Computed values

* Hf2Ge [I4/mcm], In substituting for Ge, 1 in 8: r²SCAN substitution energy 2.01 eV
* TaMo2 [P-3m1, #164], Mn_Mo defect (next to 2 Mo and 6 Ta), on 1 of 24 sublattice sites: MACE-MPA-0 (machine-learned potential) substitution energy 0.21 eV
* ordered MoS0.5Te1.5 [P-6m2, #187], W_Mo defect (site 1 of 3), on 1 of 12 sublattice sites: r2SCAN+rVV10 substitution energy 0.25 eV
* Ti2Pd9Al [P4/mmm, #123], Zn_Al defect, on 1 of 4 sublattice sites: BEEF-vdW substitution energy 0.95 eV
* Y2PTe [P63/mmc], Ta substituting for Y, 1 in 16: r²SCAN (remark: doubtful: it includes the strain energy of another functional's geometry) substitution energy 3.50 eV
* delta′-NbN [P63/mmc], H substituting for N, 1 in 18: LDA (remark: doubtful: it includes the strain energy of another functional's geometry) substitution energy 3.59 eV
* Cs2Mn3Se4 [Ibam, #72], Fe_Mn defect (site 1 of 2), on 1 of 12 sublattice sites: GGA-PBEsol (remark: not the ground state; doubtful: it relaxed to a cell whose proportions differ from the given one's by over 8%) substitution energy 0.68 eV
* PtNi3Al4 [I4/mmm, #139], Sn_Al defect, on 1 of 16 sublattice sites: rev-vdW-DF2 (remark: doubtful: it includes the strain energy of another functional's geometry) substitution energy 2.25 eV
* MgRh2 [Fd-3m, #227], In_Mg defect, on 1 of 8 sublattice sites: PET-OMat-S (machine-learned potential) substitution energy 0.48 eV
* Ta5B2Si [Fmmm, #69], Ge_Si defect, on 1 of 4 sublattice sites: r²SCAN substitution energy 0.63 eV
* TiRhPtAu [I-4m2, #119], Li_Au defect, on 1 of 8 sublattice sites: GGA-PBEsol substitution energy -0.22 eV
* InSiTe3 [P-31m], Al substituting for Te, 1 in 18: r²SCAN (remark: doubtful: it includes the strain energy of another functional's geometry) substitution energy 1.85 eV
* LuHCl, O_H defect in a sheet, on 1 of 8 sublattice sites: r²SCAN (remark: doubtful) substitution energy -5.10 eV
* Ni9InSb2 [P4/mmm, #123], Sn_In defect, on 1 of 4 sublattice sites: MS-PBEl (remark: doubtful: it includes the strain energy of another functional's geometry) substitution energy -0.47 eV
* zirconium silicon sulfide (ZrSiS) [P4/nmm, #129], As_Si defect, on 1 of 8 sublattice sites: SCAN (remark: doubtful: it includes the strain energy of another functional's geometry) substitution energy 0.09 eV
* In3AsSSe2 [Pmn21, #31], Ge_As defect, on 1 of 4 sublattice sites: r2SCAN+SOC (remark: doubtful: it includes the strain energy of another functional's geometry) substitution energy 1.38 eV